{"formula": "clean TiN(111), Ti-terminated", "case": "etch step Cl2(g) → 2 Cl (each on 3 Ti) (Cl2 breaking its Cl-Cl bond), 0.93 nm² surface cell", "xc": "rev-vdW-DF2//r2SCAN+rVV10", "remark": "not checked against measurements; its electronic state is in doubt; r2SCAN+rVV10's magnetism here may be an artefact", "reaction energy (from the separated reactants to the product) [eV]": -7.68}